Simulation summary

When WFeV$_2$ in P4/mmm is calculated with RPA@PBEsol (remark: doubtful: it includes the strain energy of another functional's geometry), the mixing energy relative to VW and VFe in the Pm$\bar{3}$m structure is -5.468 meV atom⁻¹.